DFT results

crystal	space group	case	method	remark	ΔE vs. lowest-energy terrace site [eV]
cubic Mo	Im3̄m, cubic	atomic H_ads on the (110) face, (5 4 1̄) vicinal without reconstruction, 11.5 Å wide terraces separated by steps running along [11̄1], step-bound H with 2-fold coordination to edge Mo, H–H spacing 8.1 Å along the step	r²SCAN+rVV10 on rescaled PBEsol geometries	not checked against measurements	-0.09
cubic Ag	Fm3̄m, cubic	atomic Cl_ads on the (111) face, unreconstructed vicinal (557) surface, close-packed A-type steps (square microfacet), terrace width 14.1 Å, one Cl per 8.6 Å of step edge, adsorbed mid-terrace and bonded to 2 terrace Ag	r²SCAN+rVV10 on rescaled PBEsol geometries	not checked against measurements	0.08